crystal, space group, functional, result
Sr2Mg5Zn5, "Pmmm, #47", r2SCAN, resistivity times mean free path along worst axis 17.1 ×10⁻¹⁶ Ω m²
Ca5Ni2As, "I4/mcm, #140", r2SCAN, resistivity times mean free path along worst axis 112 ×10⁻¹⁶ Ω m²
SrLaFe2O6, "R32, #155", r2SCAN+U, resistivity times mean free path along worst axis 44.0 ×10⁻¹⁶ Ω m²; spin polarisation of current 100 %
Y3RuIn3Sn2, "P-62m, #189", r2SCAN, resistivity times mean free path along worst axis 60.8 ×10⁻¹⁶ Ω m²